DFT results

1. SiO$_{2}$ (amorphous, ordinary density, from bond switching), reaction Si-O + HF → Si-F + H-O of one molecule with one Si-O bond, one typical bond, r = 1.62 Å, θ(Si–O–Si) = 157°, nearest neighbors of attacked Si: 4 O, of leaving O: 2 Si: r²SCAN+rVV10 (remark: barely checked against measurements; the glass is a bond-switching model; probably about 0.2 eV too low, to judge by coupled cluster on molecules) transition-state energy relative to the gas-phase molecule and pristine glass 1.19 eV, E$_{TS}$ − E(lowest state of the molecule beside the bond) 1.58 eV